1. Ni (Fm-3m), adsorbed atomic S on the (111) surface, unreconstructed, with the B step (close-packed, with a triangular microfacet), on the vicinal (332) surface with terraces 11.3 Å wide, one S per 7.3 Å of step, with S in the terrace's middle, in an fcc hollow, bonded to 3 Ni of the terrace: DFT-PBEsol magnetic moment of S 0.0 μB